{"formula": "Hf3GeN", "sg": "Cmcm, #63", "xc": "the Boltzmann equation for a metal (on r²SCAN's electron-phonon coupling, with PBEsol's spin-orbit correction)", "electron mean free path λ at 300 K (r2SCAN, with any SOC correction) [nm]": 5.8, "resistivity due to phonon scattering at 300 K, calculated with the r2SCAN functional and any correction for spin-orbit interaction [micro-ohm cm]": 36.74, "electrical resistivity of a square nanowire 8 nm wide at 300 K (r2SCAN, with any SOC correction) [micro-ohm cm]": 28.4, "r2SCAN Drude scattering time τ of electrons at 300 K, including any SOC correction [fs]": 12.5, "maximum-to-minimum directional resistivity ratio": 3.80, "electron-phonon resistivity at 300 K along the direction of highest conductivity [micro-ohm cm]": 20.05}
{"formula": "Pd2B", "sg": "Pnnm", "xc": "phonons alone in r²SCAN, at 300 K", "electron mean free path λ at 300 K (r2SCAN, with any SOC correction) [nm]": 11.7, "ρph(300 K) [micro-ohm cm]": 11.20}
{"formula": "Hf4AlP", "sg": "I422, #97", "xc": "the Boltzmann equation for a metal (on r²SCAN's electron-phonon coupling, with PBEsol's spin-orbit correction)", "electron mean free path λ at 300 K (r2SCAN, with any SOC correction) [nm]": 9.7, "ρph(300 K) [micro-ohm cm]": 32.18, "electrical resistivity of a square nanowire 8 nm wide at 300 K (r2SCAN, with any SOC correction) [micro-ohm cm]": 40.3, "r2SCAN Drude scattering time τ of electrons at 300 K, including any SOC correction [fs]": 19.3, "r2SCAN electrical resistivity anisotropy ratio (max/min, including any SOC correction)": 1.56, "phonon-limited resistivity at 300 K along the most conductive direction (r2SCAN, with any spin-orbit correction) [micro-ohm cm]": 24.50}
{"formula": "ScZrN", "sg": "P-6m2, #187", "xc": "phonons alone in r²SCAN, at 300 K", "electron mean free path λ at 300 K (r2SCAN, with any SOC correction) [nm]": 10.0, "ρph(300 K) [micro-ohm cm]": 48.06}